Calculated properties

trigonal ordered Cs0.5K0.5CdP(11-20) (space group P-3m1), 4.4 Å thick layer / PBEsol+D3(BJ) (remark: doubtful: it includes the strain energy of another functional's geometry) / γ_surf: 0.57 J m-2